With r²SCAN with spin–orbit coupling, we obtain for holes in RbSrPO4 (Pnma) a thermoelectric power (TEP) at 900 K with doping of 1e+18 per cubic centimetre of 841 uV/K, a thermoelectric power (TEP) at 900 K with doping of 1e+19 per cubic centimetre of 643 uV/K, a thermoelectric power (TEP) at 900 K with doping of 1e+20 per cubic centimetre of 445 uV/K and a thermoelectric power (TEP) at 900 K with doping of 1e+21 per cubic centimetre of 249 uV/K.